DFT results

Crystal & Symmetry & System & experimental value & Method & Remark & Result \\
\hline
In₂IrLi & Fm3̄m & on the lattice of IrRhIn2 & - & PBEsol+SOC & - & N(E) within ~0.2 eV of E_F 0.370 states/eV per atom; mean Fermi speed 8.358 10⁵ m/s \\
Co₂FeNPd & P4/mmm & +3.38% shear strain between [110] and [001] & - & SCAN & - & N(E) within ~0.2 eV of E_F 0.556 states/eV per atom; DOS spin polarization near E_F -74.74 %; highest spin moment of any atom 3.027 μB \\
KLiO & F4̄3m & on the lattice of LiAgO & - & HSE06 & - & theoretical minimum vertical band gap 5.641 eV \\
C₂GeNb₄Sb & P6̄m2 & - & - & r²SCAN & - & N(E) within ~0.2 eV of E_F 0.501 states/eV per atom \\
AuIrMnPt & Pmmm & - & - & r²SCAN & not the ground state & net magnetization 1.14 Bohr magnetons per atom \\
NiSc₃Zn₂ & P4/mmm & - & - & SCAN & - & N(E) within ~0.2 eV of E_F 0.662 states/eV per atom \\
AlBIr₄Mg₄ & C2/m & - & - & PBEsol & - & ΔH_f -0.44 eV per atom \\
L12 Co₃Ta & Pm3̄m & +2.4% biaxial strain in the (111) plane & - & HISS+SOC & - & lowest zone-centre optic mode frequency (negative when imaginary) 166.1 cm⁻¹ \\
TaRhRuCu & F-43m & - & - & HSE06 & - & theoretical bandgap 0.00 eV \\
Ge₃S₂Se₃Sn₂ & R3m & - & - & MACE-MPA-0 (machine-learned potential) & doubtful: the cell is unstable against strain in DFT & incompressibility 28 GPa \\
Na₅Sn₂ & R3̄m & - & - & r²SCAN & - & ΔH_f -0.24 eV per atom \\
Nb3Ge5As & C2 & - & - & PBEsol & - & N(E) within ~0.2 eV of E_F 0.352 states/eV per atom \\
CaCu2P & I-4m2 & - & - & PET-OMat-S (machine-learned potential) & - & ΔH_f -0.45 eV per atom \\
Bi₆CaIn₃Sr₂ & C2/m & - & - & PBEsol & - & crystal density 8.524 g/cm3; mean nearest-neighbor separation 3.402 angstrom; lattice constant a 11.88 angstrom; cell parameter along the b axis 7.045 angstrom; cell length c 8.447 angstrom; β (conventional cell) 91.86 deg \\
Ge₃SiTiW & Cm & - & - & PBEsol & - & incompressibility 159 GPa \\
AsGa₃PSb & Cm & on the lattice of In3PAsSb & - & HSE06 & - & theoretical bandgap 0.00 eV \\
TlAsF6 & R-3 & +3% biaxial strain in the (11-20) plane & - & PBEsol & - & V/N 16.3 Å^3/atom \\
B2NSb & I-42d & - & - & r²SCAN & - & V/N 11.0 Å^3/atom \\
Cl₆SiTl₂ & Fm3̄m & - & - & N12 & without LO-TO splitting & highest-frequency Γ mode without LO–TO splitting 410 cm⁻¹ \\
PbS₃SnTl₂ & Cm & - & - & PBEsol & - & ΔH_f -0.43 eV per atom \\
ordered HgS₀.₅Te₀.₅ & P3m1 & - & - & r2SCAN0 & doubtful: the k-mesh, or the interpolation on it, may be too coarse & theoretical minimum vertical band gap 0.410 eV \\
NiV₅ & P2/m & +0.5% biaxial strain in the (001) plane & - & MEAM (force field) & - & lowest zone-centre optic mode frequency (negative when imaginary) 118.2 cm⁻¹ \\
CuPSr & P6₃/mmc & - & - & HSEsol & doubtful & theoretical bandgap 0.54 eV \\
Sc2RhZn & P4/mmm & - & - & AM05 & - & V/N 17.1 Å^3/atom \\
Cu₂Mg₂O₅Zn & Imm2 & - & - & PBEsol+U+SOC & - & N(E) within ~0.2 eV of E_F 0.238 states/eV per atom; highest spin moment of any atom 0.580 μB; largest orbital moment magnitude on any atom 0.023 μB \\
NTi & P6̄2m & - & - & PBEsol & without LO-TO splitting & highest-frequency Γ mode without LO–TO splitting 709 cm⁻¹ \\
PtGe2 & Pnnm & -2% biaxial strain in the (001) plane & unstrained PtGe2 (Pnnm): band gap = 0 eV (metallic, no gap) & HSE06 & - & theoretical bandgap 0.00 eV \\
CsIr₃Rb₂S₆ & Cm & - & - & PBEsol & without LO-TO splitting & highest-frequency Γ mode without LO–TO splitting 375 cm⁻¹ \\
In4Ge2TeS & I-4 & - & - & HSE06 & - & theoretical bandgap 0.39 eV \\
InS & Pnnm & +1% biaxial strain in the (100) plane, other dimensions held & - & PET-OMat-S (machine-learned potential) & doubtful: a control may not isolate what it is meant to, or may not be quite as described & E_strain 0.904 meV atom⁻¹; average in-plane stress (tensile positive) 0.604 GPa \\
CuO₆V₂ & P1̄ & +1% uniaxial strain along [001] & - & MACE-MPA-0+D3(BJ) (machine-learned potential) & - & V/N 12.4 Å^3/atom \\
Al₂N₄ScY & P4mm & - & - & r²SCAN & - & ΔH_f -1.53 eV per atom \\